Computed values

| compound | space group | system | theory | remark | surface formation energy [J m⁻²] |
|---|---|---|---|---|---|
| (001) tin dioxide surface | Fd-3m, no. 227 | 6.7 Å film | DFT-LDA | doubtful: it includes the strain energy of another functional's geometry | 1.18 |